Calculated properties

Within HSE06+D3, Li1 Te1 Tl1 [P4/nmm, #129] is found to have a calculated minimum direct energy gap of 1.76 eV, a density of 7.16 g/cc and a decomposition energy ΔE$_{d}$ (compound minus competing phases) of 7 meV atom⁻¹.

Within hybrid DFT (HSE06), Ca1 Nb1 O4 [P$\bar{1}$, #2] is found to have a calculated minimum direct energy gap of 4.79 eV, a calculated electronic band gap E$_{g}$ with SOC included of 4.74 eV, a density of 3.86 g/cc and a decomposition energy ΔE$_{d}$ (compound minus competing phases) of 54 meV atom⁻¹.

Within hybrid DFT (HSE06), In8 O14 Si1 [Pmc2$_{1}$, #26] is found to have a calculated minimum direct energy gap of 2.57 eV and a calculated electronic band gap E$_{g}$ with SOC included of 2.57 eV.

Within hybrid DFT (HSE06), CuPt-ordered Ga$_{2}$AsP is found to have a calculated minimum direct energy gap of 1.81 eV, a density of 4.71 g/cc and a decomposition energy ΔE$_{d}$ (compound minus competing phases) of 11 meV atom⁻¹. As measured, GaP0.5As0.5 (alloy, F-43m) has a smallest direct gap of 2.04 eV (polycrystal, 1e+17 carriers per cm³, 300 K, electroreflectance).

Ca3 Hf4 O12 Sr1 [Pm, #6] was studied in r2SCANh, where its calculated minimum direct energy gap equals 5.87 eV, its density equals 7.17 g/cc and its decomposition energy ΔE$_{d}$ (compound minus competing phases) equals 8 meV atom⁻¹.

Within hybrid DFT (HSE06), beta-silver orthovanadate is found to have a calculated minimum direct energy gap of 2.36 eV.

Cd1 Mg1 Te2 [I$\bar{4}$2d, #122] was studied in hybrid DFT (HSE06), where its calculated minimum direct energy gap equals 2.38 eV.

K2 Mg2 O7 Si2 [P$\bar{3}$1m, #162] was studied in hybrid DFT (HSE06), where its calculated minimum direct energy gap equals 7.10 eV.